{"compound": "2H-WS2:P (P63/mmc, [P] = 5.7×10²⁰ cm⁻³, 1.56% of S sites)", "system": "layered bulk, neutral dopants in a periodic supercell, undoped r2SCAN+rVV10 lattice parameters, without SOC", "method": "r²SCAN on r²SCAN+rVV10 geometries", "remark": "not checked against measurements", "dopant scattering potential for holes (rms matrix element times cell volume, between states 0.57 Å⁻¹ apart and 0.52 eV from the band edge) [eV Å³]": 110}
{"compound": "wurtzite-type AlN doped with magnesium on 2.08% of the cation sites and oxygen on 2.08% of the anion sites", "system": "unstressed, disorder represented by a single Al47MgN47O quasirandom cell", "method": "r²SCAN+rVV10", "remark": "this method missed its lab check", "electromechanical coupling kt² [%]": 7.2}
{"compound": "[SiF(OH)4]⁻ dissolved in water", "system": "TBP geometry, singlet", "method": "B3LYP-D4/C-PCM with no outer waters", "highest harmonic wavenumber [cm-1]": 3833}
{"compound": "clean TiSi2(001) with the C54 structure", "system": "H2O adsorbed on a full inhibitor layer of (dimethylamino)trimethylsilane (bound by SiMe3(NMe2) → SiC3H9* + C2H6N*; 1.3 per nm²), cell footprint 1.57 nm²", "method": "transition-state theory on r²SCAN+rVV10", "remark": "this method missed its lab check on layers' densities and losses; the slab has a lower form", "Arrhenius activation energy of molecular desorption (250 °C) [eV]": 0.60, "log10 of the prefactor of molecular desorption in s⁻¹ (250 °C)": 15.7, "log10 of the rate constant of molecular desorption in s⁻¹ (150 °C)": 8.6, "log10 of the rate constant of molecular desorption in s⁻¹ (250 °C)": 10.0, "log10 of the rate constant of molecular desorption in s⁻¹ (350 °C)": 10.9, "log10 of the rate constant of molecular desorption in s⁻¹ (450 °C)": 11.5}
{"compound": "bare (0001) surface of α-Al2O3", "system": "surface Al atom (bonded to 3 O, and to F of the adsorbate; 0.3 Å above the adsorbate-free surface's top heavy atom) beside intact adsorbed SiF4, 0.73 nm⁻² coverage", "method": "r²SCAN ΔSCF on r²SCAN+rVV10 geometries", "remark": "its lab check passed, but had no case like this; partly dissociated, with a bond stretched by over 18%; a bond of the surface opens", "core-level Al 2p3/2 binding-energy shift (relative to the substrate's own line) [eV]": 0.33, "initial-state part of the Al 2p3/2 shift (relative to the substrate's own line) [eV]": -0.21, "final-state (screening) part of the Al 2p3/2 shift (relative to the substrate's own line) [eV]": 0.54}
{"compound": "amorphous InGaZnO4 (cooled at 270 K/ps)", "system": "Zn atom (neighbours O at 1.88, 1.90 and 1.92 Å; nearest metal Ga at 2.80 Å; 2.3 Å from the defect) at an O vacancy (charge +1; the missing O was bonded to 1 In and 3 Zn; nearest metals In at 1.6 Å, Zn at 1.9 Å, Zn at 2.3 Å, Zn at 2.4 Å and Ga at 3.6 Å)", "method": "HSE06 on r²SCAN geometries", "remark": "a learned potential made the glass; this form is never the stable one in HSE06", "net s spin on the atom (in its PAW sphere) [electrons]": -0.002, "net p spin on the atom (in its PAW sphere) [electrons]": 0.002, "net d spin on the atom (in its PAW sphere) [electrons]": 0.007}
{"compound": "ZrO2 (polar orthorhombic Pca2₁) doped with La on 6.25% of the cation sublattice and charge-balanced by vacancies on 1.56% of O sites", "system": "(001) film, εxx = εyy = +3%, single SQS cell (Zr30La2O63)", "method": "DFT (PBEsol)", "remark": "not checked against measurements", "mean static permittivity (at fixed strain)": 32.4, "static permittivity normal to the film (at fixed strain)": 34.1, "mean optical permittivity": 5.42, "static permittivity along the long axis a (at fixed strain)": 24.7, "static permittivity along b (at fixed strain)": 38.3, "static permittivity along the polar axis c (at fixed strain)": 34.1}
{"compound": "bare Cu(111)", "system": "surface Cu atom (bonded to 9 Cu, and to C of the adsorbate; level with the adsorbate-free surface's top heavy atom; one of 3 alike) beside reacted COS (split into CO (on Cu) and S (on Cu)), coverage 1.14 per nm²", "method": "r²SCAN+rVV10", "remark": "other products may be lower", "shortest bond length Cu-Cu [Å]": 2.50, "longest bond length Cu-Cu [Å]": 2.55, "bond length Cu-C (to the adsorbate) [Å]": 2.02}
{"compound": "β-Si3N4(0001) with 6.0 NH2 and 6.0 NH per nm²", "system": "reaction N-H* + Si(OEt)4 → N-Si(OEt)3* + EtOH (first ligand exchange), 1.50 nm² cell", "method": "HSE06-D3(BJ)//r²SCAN+rVV10", "remark": "not checked against measurements", "adsorption energy before reaction (negative if bound) [eV]": -0.89, "reaction energy (from the separated reactants to the separated products) [eV]": -0.29, "reaction energy (from the separated reactants to the separated products, at the best site found) [eV]": -0.39, "reaction energy (from the separated reactants to the adsorbed products, before desorption) [eV]": -0.49, "desorption energy of the gaseous product [eV]": 0.20}
{"compound": "gas-phase dissociative electron attachment e⁻ + AlH(NMe3) → Al(NMe3) + H⁻", "method": "PBE0-D3(BJ)//ωB97X-D3(BJ)", "remark": "not checked against measurements", "thermochemical threshold energy at 0 K [eV]": 2.34}
{"compound": "(101) surface of α-cristobalite SiO2 with a single-silanol density of 4.9 nm⁻²", "system": "etch step (*O)2Si(OH)2 + H2O(g) → (*O)Si(OH)3 + *OH (H2O breaking the Si-O back bond; once the site has reacted with 1 H2O), computational cell spanning 1.63 nm² in the surface plane", "method": "r²SCAN+rVV10", "remark": "charges from the smooth valence density", "Bader charge of the reacting Si atom at the transition state [e]": 3.23, "Bader charge of the reacting H atom at the transition state [e]": 0.67}
{"compound": "nitrogen substituting for oxygen in amorphous indium gallium zinc oxide (In:Ga:Zn = 2:1:3)", "system": "oxygen site, original nearest neighbors: Ga 1.89 Å, In 2.09 Å, In 2.19 Å", "method": "HSE06 hybrid DFT", "remark": "a learned potential made the glass; not checked against measurements, and a related check on crystals missed; a single hole may be bound too weakly; one site in one model; may include the glass's own relaxation", "effective correlation energy U [eV]": 0.02}
{"compound": "hexafluorobutadiene adsorbed on Si0.5Ge0.5(100)-(2×1), with one H on each dimer atom", "system": "coverage 0.82 per nm², reacted: 1 of its C on 1 Ge, 1 of its C on 1 Si, inserted into a surface bond, and in the surface 1 Ge-Si bond opened", "method": "r²SCAN+rVV10", "remark": "not checked against measurements; one random arrangement of the alloy; other products may be lower", "reactive adsorption energy from the gas (negative if exothermic) [eV]": -1.05}
{"compound": "interstitial H in amorphous In-Ga-Zn oxide (In:Ga:Zn = 3:1:2)", "system": "mean over samples", "method": "HSE06 (relaxed in HSE06)", "remark": "a learned potential made the glass; the activation energy is too high, to judge by measurements", "long-range migration barrier from the deepest site (charge +1) [eV]": 1.30}
{"compound": "gaseous Ta(CH3O)5", "system": "10 Pa in 100 Pa of N2", "method": "ωB97M(2)//PBE0-D3(BJ)", "remark": "not checked against measurements", "log10 of the equilibrium fraction of formula units that are monomers (100 °C)": -3.9, "log10 of the equilibrium fraction of formula units that are monomers (200 °C)": -1.4, "log10 of the equilibrium fraction of formula units that are monomers (300 °C)": -0.1, "log10 of the equilibrium fraction of formula units that are monomers (400 °C)": 0.0}
{"compound": "one Ru atom on free-standing pristine monolayer 1H-WSe2, at 2% biaxial tension", "system": "where it lands", "method": "r²SCAN+rVV10", "remark": "this method missed its lab check", "distance from the sheet's mid-plane [Å]": 2.73}
{"compound": "gaseous Ta(NtBu)H⁺", "system": "doublet, cation of: (tert-butylimido)hydridotantalum", "method": "ωB97X-D3(BJ)", "Hirshfeld charge on the Ta atom [e]": 1.01, "Hirshfeld charge on the tert-butylimido ligand [e]": 0.05, "Hirshfeld charge on the lone H on the central Ta [e]": -0.07, "Hirshfeld spin population on the Ta atom": 1.03, "Hirshfeld spin population on the tert-butylimido ligand": -0.03, "Hirshfeld spin population on the lone H on the central Ta": 0.00}
{"compound": "Si(111), with one H on each top Si atom", "system": "etch step (*Si)3SiH + HCl(g) → (*Si)2SiHCl + *SiH (HCl breaking the Si-Si back bond), 1.15 nm² cell", "method": "transition-state theory on rev-vdW-DF2//r²SCAN+rVV10", "remark": "r2SCAN+rVV10 missed its lab check on barriers", "log10 of the rate of crossing the barrier in s⁻¹ (from the gas at 1 Torr, per free site, 25 °C)": -21.9, "log10 of the rate of crossing the barrier in s⁻¹ (from the gas at 1 Torr, per free site, 250 °C)": -11.1, "log10 of the rate of crossing the barrier in s⁻¹ (from the gas at 1 Torr, per free site, 600 °C)": -5.3, "log10 of the rate constant of crossing the barrier in s⁻¹ (from the adsorbed state, 25 °C)": -15.0}
{"compound": "diamond-cubic Ge", "space_group": "Fd-3m", "system": "Mo on Ge's site, net spin 2 μB at charge 0 and 1 μB at charge -1", "method": "r2SCAN meta-GGA", "remark": "the spin is unsure; one charge would lose its carrier to a band; such barriers missed their lab check, and real ones can be far lower", "classical capture barrier from the configuration-coordinate curves (electron capture at charge 0) [eV]": 0.11, "Marcus capture barrier (electron capture at charge 0) [eV]": 0.11, "classical capture barrier from the configuration-coordinate curves (hole capture at charge -1) [eV]": 1.13, "Marcus capture barrier (hole capture at charge -1) [eV]": 0.95}
{"compound": "SiC (carborundum)", "space_group": "P63mc, #186", "system": "one B atom replacing one Si atom at the (5,3)-type triple Shockley SF on (0001), 4H stacking, Zhdanov indices ordered towards the Si face, total charge -1 e", "method": "r²SCAN (VASP)", "Bader charge of B (on the site nearest the fault plane) [e]": 1.8, "shortest B-C distance (on the site nearest the fault plane) [Å]": 1.765, "displacement of B off its site (on the site nearest the fault plane) [Å]": 0.00, "Bader charge of B (far from the fault) [e]": 1.8, "shortest B-C distance (far from the fault) [Å]": 1.766, "displacement of B off its site (far from the fault) [Å]": 0.00}
{"compound": "reaction Mo(PhEt)* + O* → Mo* + cyclo[C(CH2CH3)CHCH(O)CHCHCH]* on Mo(111)", "system": "PhEt: ethylbenzene", "method": "rev-vdW-DF2", "remark": "this method puts whole depositions too far uphill", "reaction energy (each species adsorbed separately) [eV]": 1.66}
{"compound": "formation of Ni(SiH2Cl)Cl(PF3)3 from Ni(PF3)3 and SiH2Cl2 by gas-phase oxidative addition", "method": "ωB97X-D3(BJ)", "Hirshfeld charge on the Ni in the first reactant [e]": -0.19, "Si-Cl distance (reacting bond in the second reactant) [Å]": 2.04, "Si-Cl Mayer bond order (reacting bond in the second reactant)": 1.18, "Hirshfeld charge on the Si in the second reactant [e]": 0.35}
{"compound": "the reaction acac* → CH3C(CH)O* + CH3CO* on Ru(10-15)", "system": "acac: acetylacetonate", "method": "optB88-vdW//rev-vdW-DF2", "remark": "the same calculation in rev-vdW-DF2 missed its lab check", "activation barrier from the adsorbed reactant [eV]": 0.71}
{"compound": "bare Ir(111)", "system": "surface Ir atom (bonded to 9 Ir, and to N and Zr of the adsorbate; 0.2 Å above the adsorbate-free surface's top heavy atom; one of 2 alike) beside reacted ZrCp(NMe2)3 (split into C9H17N2Zr (on Ir) and C2H6N (on Ir)), coverage 0.98 per nm²", "method": "PBEsol ΔSCF on r²SCAN+rVV10 geometries", "remark": "its lab check passed, but had no case like this; other products may be lower", "core-level Ir 4f7/2 binding energy (from the Fermi level, calibrated to one measured line) [eV]": 60.67, "core-level Ir 4f7/2 binding-energy shift (relative to the substrate's own line) [eV]": -0.14}